First-principles data

formula & space group & case & method & remark & surface formation energy [J m-2] \\
\hline
Au2Ag3 & C2/m, No. 12 & (001) face, 4.5 Å film & MS1 & doubtful: it includes the strain energy of another functional's geometry & 1.07 \\